Simulation summary

compound	symmetry	system	functional	result
Ca2MgPbGe2	No. 115	ordered, space group P-4m2, 33% unlike pairs	DFT-PBEsol	density of states within about 0.4 eV of the Fermi energy 0.286 states/eV per atom; E_rel (reference: P-4m2 ordering, 100% unlike pairs) 72.91 meV atom⁻¹
Ta2NbN3	No. 189	under biaxial strain of -1.5% in the (0001) plane, other dimensions fixed	DFT-PBEsol	density of states within about 0.4 eV of the Fermi energy 0.076 states/eV per atom; strain energy E_s 13.52 meV atom⁻¹; ⟨σ_∥⟩ (tension positive) -14.12 GPa